When a surface Hf atom (bonded to 7 O; 1.6 Å below the adsorbate-free surface's top heavy atom) beside intact adsorbed acetone on hydroxylated (-111) surface of monoclinic HfO2 with 2.3 terminal and 2.3 bridging OH groups per nm² (coverage 0.76 × 10¹⁴ cm⁻²) is calculated with r2SCAN+rVV10 (remark: a bond of the surface opens), the shortest bond length Hf-O is 2.06 Å and the longest bond length Hf-O is 2.29 Å. When a Ga dangling bond (backed by three N) near the interface of Si3N4 on the polar faces of GaN (0.6 Å into the GaN from interface 1, the Ga face, (0001), of GaN against Si3N4, total charge 0, reaction: among the atoms of Ga-H + HF, a step that breaks Ga-H, Ga-F, Si-F and N-H and forms Ga-F and H-H) is calculated with DFT-HSE06 (remark: one path at one site in one model; not checked against measurements), the energy of the initial state relative to the neutral passivated site alone and HF in the gas is -0.57 eV, the energy of the final state relative to the neutral passivated site alone and HF in the gas is -0.01 eV and the reaction energy from separated reactants to separated products is -0.86 eV. We ran ωB97M-V//ωB97X-D3(BJ) on gaseous Si(allyl)H3 (name: (allyl)silane) and found that its change in the cation's energy on relaxing from the neutral's geometry is -0.57 eV. We ran r2SCAN+rVV10 on the reaction O-H* + MoO2Cl2 → O-MoO2Cl* + HCl at a full inhibitor layer of butanoic acid (bound by nPrCOOH + OH* → C4H7O2* + H2O; 3.4 per nm²) on amorphous SiO2 with 4.1 OH per 100 Å² of surface (A = 1.45 nm² per cell) (remark: not checked against measurements; an unconfirmed saddle; one patch of a glass that a learned potential made; the slab has a lower form) and found that its transition-state energy (relative to the separated reactants) is 0.80 eV and its activation barrier (from the adsorbed state) is 1.59 eV.